r2SCAN predicts that cubic ZrC (Fm-3m, #225) (under (111)[11-2] shear, all other stress components relaxed) (remark: not checked against measurements; approximate; only a few wavevectors were tested) has a σ_true at first loss of stability (by phonon softening) of 28.5 GPa and an engineering shear strain γ at first instability of 16.5 %.